Q: What does PBEsol give for the band of the Si-O stretch of OH bonded to Hf and Si (one mode per cell) at the reacting site before the step O-Hf(OMe)3* + H2S → O-Hf(OMe)2(SH)* + MeOH (earlier: Hf(OMe)4 monomer binds at O-H and loses OMe as MeOH) on OH-terminated α-cristobalite SiO$_2$(101) with 4.9 single Si-OH groups per nm² (1.6 nm² cell) (remark: such values missed their lab check in r2SCAN+rVV10)?
A: The wave number (harmonic) is 836 cm-1.